First-principles data

bare Ru(0001), inhibitor layer of 1,3-diisopropylimidazol-2-ylidene (bound by IiPr → C9H15N2* + ½ H2), 1.57 nm² cell, 0.6 molecules per nm² by r2SCAN+rVV10 => mean N–Ru bond distance between adsorbate and surface 2.19 Å, mean C–Ru bond distance between adsorbate and surface 2.23 Å, average Bader charge on each molecule's largest adsorbed fragment -0.48 e, Δμ_z of the cell relative to the uninhibited surface, with z along the outward normal and positive meaning positive end outward 1.13 e Å